Computed values

When a substitutional Ni impurity at the Ga site (NiGa) in ordered Ga₀.₇₅Al₀.₂₅P (P4̄3m, cubic) (ordered phase of the alloy) is calculated with DD-RSH-CAM (remark: this method missed its lab check on levels), the photoluminescence linewidth at 300 K for recombination of a conduction-band electron with the defect in charge state 0 is 0.22 eV. When a substitutional Rh impurity at the As site (RhAs) in alpha-diarsenic triselenide (4e Wyckoff site, 3 Se neighbours, mean distance 2.42 Å) is calculated with HSE06, the PL FWHM (300 K, hole capture, initial charge -1) is 0.31 eV.